First-principles data

LDA predicts that GaCl3 (R-3c) has a theoretical minimum direct band gap of 1.602 eV.